WH2F4 + BH3 → WH3F3 + BH2F (gas-phase ligand exchange) | ωB97X-D3(BJ) | W-H distance (new bond in the first product): 1.72 Å | W-H Mayer bond order (new bond in the first product): 0.82 | Hirshfeld charge on the W in the first product: 0.69 e | B-F distance (new bond in the second product): 1.32 Å | B-F Mayer bond order (new bond in the second product): 1.21 | Hirshfeld charge on the B in the second product: 0.26 e
transition state of the gas-phase abstraction WH2Cp2 + CF3 → WHCp2 + CHF3, on the S = 1/2 spin surface | ωB97X-D3(BJ) | W-H distance (breaking bond): 1.72 Å | W-H Mayer bond order (breaking bond): 0.81 | C-H distance (forming bond): 2.12 Å | C-H Mayer bond order (forming bond): 0.10